Calculated properties

phosphorus-substituted Al₀.₇₅Sc₀.₂₅N in the wurtzite structure at an anion-site concentration of 4.17%, relaxed lattice parameters and positions (zero stress), one Al₃₆Sc₁₂P₂N₄₆ SQS, no configurational averaging
functional: r2SCAN+rVV10
remark: this method missed its lab check
electromechanical coupling kt²: 12.4 %

dimerized Si(100)-(2×1) surface saturated with one Cl atom per dimer atom, reaction Si2H6 → SiH2(SiH3)* + H* (opening one of the surface's Si-Si bonds), lateral cell area 1.18 nm², under 10 Pa of gas
functional: transition-state theory on optB88-vdW//r2SCAN+rVV10
remark: r2SCAN+rVV10 missed its lab check on sticking probabilities; a higher saddle may lie on the way; a lower, reacted state exists; the product can fall back, so it assumes a further step that takes 1 s; with estimated vibrations
log10 of the net rate per site in s⁻¹, ignoring competing reactions (150 °C): -21.6
log10 of the net rate per site in s⁻¹, ignoring competing reactions (250 °C): -18.1
log10 of the net rate per site in s⁻¹, ignoring competing reactions (350 °C): -17.2
log10 of the net rate per site in s⁻¹, ignoring competing reactions (450 °C): -16.5

amorphous GaZnO_x (Ga/Zn = 1/2), H that isn't a hydroxyl's at an O vacancy holding one H (charge 0; with one electron trapped on metals)
functional: r2SCAN
remark: not checked against measurements; a learned potential made the glass; such forms are almost never the stable ones; some sites may ionize in a larger cell
isotropic ¹H hyperfine coupling (mean over 10 sites): 20 MHz
isotropic ¹H hyperfine coupling (lowest of 10 sites): 0.0 MHz
isotropic ¹H hyperfine coupling (highest of 10 sites): 57 MHz
scatter (1σ) of the isotropic ¹H hyperfine coupling (over 10 sites): 21 MHz
isotropic ¹H hyperfine coupling (mean over the 3 sites where it's bonded to 1 Ga and 1 Zn): 19 MHz
isotropic ¹H hyperfine coupling (mean over the 3 sites where it's bonded to 2 Zn): 14 MHz

Pca21 Y:ZrO₂ (6.25% Y on the cation sublattice, 1.56% compensating V_O on the O sublattice, dopants filling adjacent (001) cation planes in sequence), zero stress, Zr₃₀Y₂O₆₃ supercell, single domain, axis 1 ∥ long axis, axis 3 ∥ P (fluorite reference)
functional: r2SCAN
remark: not checked against measurements
elastic constant C44: 73 GPa
elastic constant C55: 67 GPa
elastic constant C66: 99 GPa

CHC(O)CH₂O* → CH₂C(CH)O* + O* on Cu(111)
functional: r2SCAN+rVV10//rev-vdW-DF2
remark: not checked against measurements
reaction energy (each species adsorbed separately): 0.40 eV

Ir(111), with a quarter layer of O in fcc hollows (2×2), Cl atom (bonded to Hf, and to Ir of the surface; one of 2 alike) of intact adsorbed HfCl4, coverage 0.98 per nm²
functional: PBEsol ΔSCF on r2SCAN+rVV10 geometries
remark: its lab check passed, but had no case like this
core-level Cl 2p3/2 binding energy (from the Fermi level, calibrated to one measured line): 198.39 eV

Langmuir–Hinshelwood step Al(CH₃)₃F* + RuF₄* → Al(CH₃)₂F* + Ru(CH₃)F₄* on Ru(0001)
functional: optB88-vdW//rev-vdW-DF2
remark: the same calculation in rev-vdW-DF2 missed its lab check; a bond is so stretched that an adsorbate may be little more than its pieces; a pose with a barely broken bond is lower; the path may not begin at the reactant's pose; only an estimate, as no saddle converged; a reactant or product has no intact minimum; further bonds break past the saddle
activation barrier from the separately adsorbed reactants: 1.29 eV

gaseous MoO2ClBr, name: bromochlorodioxomolybdenum
functional: B2GP-PLYP-D3(BJ)//ωB97X-D3(BJ)
remark: not checked against measurements
vertical ionization energy: 11.39 eV
adiabatic ionization energy: 11.11 eV
vertical electron affinity: 1.69 eV
adiabatic electron affinity: 2.41 eV
anion vertical detachment energy: 2.72 eV

Si3Ge (P-4m2) with Al on 4.17% of the Si sites (1.5×10²¹ cm⁻³), ordered alloy, periodic array of neutral dopants, site beside 2 Si and 2 Ge, at the undoped r2SCAN lattice, site symmetry mm2, no spin-orbit coupling
functional: TASK on r2SCAN geometries
remark: the same calculation in HSE06 missed its lab check; another form is close in energy, and other methods may prefer it
theoretical change in the band gap (undoped host with as many holes in jellium): 0.034 eV
optical effective mass (undoped host with as many holes in jellium): 0.345 m_e
unscreened plasma energy (undoped host with as many holes in jellium): 2.45 eV

SnO₂:Sb (P42/mnm, 2.08% of Sn sites, [Sb] = 5.7×10²⁰ cm⁻³), without spin-orbit coupling, periodic arrangement of neutral dopant atoms, undoped bulk r2SCAN cell dimensions
functional: TASK on r2SCAN geometries
remark: not checked against measurements
Fermi level above the conduction band edge: 0.809 eV

isolated neutral C–In diatomic system, lab energies for In on stationary C, classical scattering off the repulsive wall of the lowest electronic state found
functional: scalar-relativistic r2SCAN
remark: not checked against measurements
nuclear stopping cross section (at 1056 eV): 485 eV Å²
nuclear stopping cross section (at 3168 eV): 834 eV Å²
nuclear stopping cross section (at 10559 eV): 1350 eV Å²
nuclear stopping cross section (at 31678 eV): 1770 eV Å²

TiAlN₂ (I4₁/amd, tetragonal), substitutional Li on the Al site, chemically ordered alloy
functional: optB86b-vdW on r2SCAN geometries
remark: not checked against measurements
solution energy (against bulk Li and bulk Al): -0.26 eV